Simulation summary

According to DFT-PBE, the (100) face of rutile tin(IV) oxide (No. 136) (12.1 Å thick) has an ionization potential of 8.0 eV. As measured, SnO2 (P42/mnm) has an ionisation energy of 7.9 eV.